InGaZnO4 (amorphous, low density, 4.75 g/cm³), O atom (bonded to 1 In and 2 Ga; 3.21 Å from the defect) at interstitial H (charge +1; as a hydroxyl; nearest metals In at 2.5 Å, In at 2.6 Å, In at 2.7 Å, Zn at 2.9 Å and Ga at 3.2 Å)
functional: r²SCAN
remark: not checked against measurements; a learned potential made the glass; without the cell's charged background, about 0.2 eV higher per unit of positive charge; with the core hole its sign may differ
O 1s XPS binding energy shift (initial-state approximation) referenced to the mean of all O sites in the defect-free film: 0.11 eV
initial-state O 1s core-level shift (CLS) from the same atom's binding energy in the pristine structure: 0.04 eV

amorphous oxide with a metal composition of In:Ga:Zn = 5:1:6, O atom (bonded to 2 In and 2 Zn; 3.06 Å from the defect) at an O vacancy holding one H (charge +1; as H on metal; the missing O was bonded to 2 In and 2 Zn; nearest metals Zn at 2.0 Å, In at 2.3 Å, Zn at 2.4 Å, In at 2.5 Å and Zn at 2.9 Å)
functional: r²SCAN
remark: not checked against measurements; a learned potential made the glass; without the cell's charged background, about 0.2 eV higher per unit of positive charge; with the core hole its sign may differ
O 1s XPS binding energy shift (initial-state approximation) referenced to the mean of all O sites in the defect-free film: 0.29 eV
initial-state O 1s core-level shift (CLS) from the same atom's binding energy in the pristine structure: 0.23 eV

amorphous InZnO_x (In/Zn = 1/3), O atom (bonded to 3 In and 1 Zn; 3.95 Å from the defect) at an O vacancy holding one H (charge +1; as H on metal; the missing O was bonded to 3 In and 1 Zn; nearest metals Zn at 2.0 Å, In at 2.1 Å, In at 2.2 Å, In at 2.7 Å and Zn at 2.8 Å)
functional: r²SCAN
remark: not checked against measurements; a learned potential made the glass; without the cell's charged background, about 0.2 eV higher per unit of positive charge; with the core hole its sign may differ
O 1s XPS binding energy shift (initial-state approximation) referenced to the mean of all O sites in the defect-free film: 0.06 eV
initial-state O 1s core-level shift (CLS) from the same atom's binding energy in the pristine structure: 0.09 eV

amorphous oxide with a metal composition of In:Ga:Zn = 3:1:2, O atom (bonded to 2 In and 2 Zn; 2.83 Å from the defect) at interstitial H (charge +1; as a hydroxyl; nearest metals Zn at 2.3 Å, Zn at 2.5 Å, Zn at 2.5 Å, In at 2.6 Å and In at 2.7 Å)
functional: r²SCAN
remark: not checked against measurements; a learned potential made the glass; without the cell's charged background, about 0.2 eV higher per unit of positive charge; with the core hole its sign may differ
O 1s XPS binding energy shift (initial-state approximation) referenced to the mean of all O sites in the defect-free film: 0.04 eV
initial-state O 1s core-level shift (CLS) from the same atom's binding energy in the pristine structure: -0.06 eV

amorphous oxide with a metal composition of In:Ga:Zn = 4:2:3, O atom (bonded to 1 In, 1 Ga and 1 Zn; 3.34 Å from the defect) at an O vacancy (charge 0; the missing O was bonded to 1 In, 1 Ga and 2 Zn; nearest metals Ga at 1.7 Å, Zn at 1.9 Å, Zn at 2.0 Å, In at 2.9 Å and Ga at 3.2 Å)
functional: r²SCAN
remark: not checked against measurements; a learned potential made the glass; with the core hole its sign may differ
O 1s XPS binding energy shift (initial-state approximation) referenced to the mean of all O sites in the defect-free film: -0.46 eV
initial-state O 1s core-level shift (CLS) from the same atom's binding energy in the pristine structure: 0.05 eV

amorphous InGaO_x (In/Ga = 1/1), O atom (bonded to 2 In and 1 Ga; 3.38 Å from the defect) at interstitial H (charge -1; as a hydroxyl; nearest metals Ga at 2.4 Å, In at 2.6 Å, In at 2.7 Å, Ga at 2.8 Å and Ga at 2.9 Å)
functional: r²SCAN
remark: not checked against measurements; a learned potential made the glass; the structure isn't a minimum in HSE06; metals trap two of the electrons, and in HSE06 such forms are almost never as stable as charge +1; includes a lasting rearrangement of the glass; without the cell's charged background, about 0.2 eV higher per unit of positive charge; with the core hole its sign may differ
O 1s XPS binding energy shift (initial-state approximation) referenced to the mean of all O sites in the defect-free film: -0.22 eV
initial-state O 1s core-level shift (CLS) from the same atom's binding energy in the pristine structure: 0.26 eV

amorphous oxide with a metal composition of In:Ga:Zn = 2:2:1, O atom (bonded to 1 In and 2 Zn; 1.82 Å from the defect) at interstitial H (charge -1; as a hydroxyl; nearest metals Zn at 2.5 Å, In at 2.6 Å, In at 2.6 Å, Zn at 2.9 Å and Ga at 3.0 Å)
functional: r²SCAN
remark: not checked against measurements; a learned potential made the glass; metals trap two of the electrons, and in HSE06 such forms are almost never as stable as charge +1; includes a lasting rearrangement of the glass; without the cell's charged background, about 0.2 eV higher per unit of positive charge; with the core hole its sign may differ
O 1s XPS binding energy shift (initial-state approximation) referenced to the mean of all O sites in the defect-free film: -0.48 eV
initial-state O 1s core-level shift (CLS) from the same atom's binding energy in the pristine structure: 0.25 eV